compound, symmetry, method, shear modulus μ [GPa], elastic modulus (E) [GPa]
tetragonal strontium fluoroberyllate, I4_1/a, r²SCAN, 34, 89
cubic GdNb15C16, Im-3m, r²SCAN, 204, 497
trigonal TlPa2O6, P-3m1, r2SCAN+rVV10, 51, 136
monoclinic Ca5(HAsO4)2(AsO4)2·4H2O, C2/c, r²SCAN, 29, 74